DFT results

ScAuZn (P-6m2); r²SCAN; L* (CIELAB colour) 76; a* value 3; colour coordinate b* 0.00; C* 3